zirconium titanium oxide Zr3TiO (space group No. 221), (100) face
functional: r2SCAN+rVV10
surface energy: 1.84 J/m2

K4CaUSi4O14 (space group No. 118)
functional: DFT-HSE06
computed band gap: 4.24 eV

Co4Rh5Zn intermetallic (space group No. 123)
functional: DFT-r2SCAN
formation energy: -0.05 eV/atom

ZnBeTe2 (space group I-42d)
functional: DFT-r2SCAN
volume: 25.5 Å³/atom

scheelite-type HfGeO4
functional: r2SCAN+rVV10
density: 8.50 g/cm³
energy above competing phases: -21 meV/atom
cohesive energy: 6.59 eV/atom

calcium tin telluride Ca5Sn2Te8 (space group No. 71)
functional: DFT-r2SCAN
formation energy: -1.30 eV/atom

lanthanum zirconium nitride LaZr3N5 (space group No. 63)
functional: DFT-HSE06
computed least direct gap: 1.33 eV
computed band gap with spin-orbit coupling: 0.99 eV

yttrium hafnium nitride YHfN2 (space group No. 166), (10-17) face
functional: DFT-r2SCAN
surface energy: 1.83 J/m2

lead zinc telluride PbZn31Te32 (space group No. 215)
functional: r2SCAN+rVV10
density: 5.73 g/cm³
energy above competing phases: 22 meV/atom
cohesive energy: 2.63 eV/atom

nickel aluminum sulfide NiAl2S4 (space group No. 164)
functional: DFT-HSE06
computed least direct gap: 2.34 eV

Ti2V2GaAlC2 (space group No. 187)
functional: DFT-r2SCAN
density: 5.23 g/cm³
energy above competing phases: 13 meV/atom
cohesive energy: 5.75 eV/atom
states at Fermi level: 0.45 per eV per atom

LaMnHfTiO6 (space group No. 13)
functional: DFT-r2SCAN
shear modulus: 67 GPa
Young's modulus: 178 GPa

Ba4Pt2HfTiO12 (space group No. 186), potassium substituting for barium
functional: the study of a defect (r2SCAN+rVV10, against HSE06's band edges, with one trapped carrier's self-interaction removed)
defect's formation energy in mid-gap, under the growth that favours it: -0.54 eV

In6W4Se17 (space group P3)
functional: vdW-DF3-opt2
magnetic moment: 0.00 μB/atom

LiTiSiO4 (space group No. 20), no spin
functional: DFT-HSE06
computed least direct gap: 1.72 eV
density: 3.75 g/cm³

indium niobium tungsten selenide InNbW3Se8 (space group No. 194)
functional: DFT-r2SCAN
formation energy: -0.66 eV/atom